Calculated properties

compound; symmetry; theory; lowest optical-branch frequency at the BZ center (negative for an imaginary mode) [cm-1]
tetragonal mercury(I) fluoride; I4/mmm, No. 139; LDA; 26.98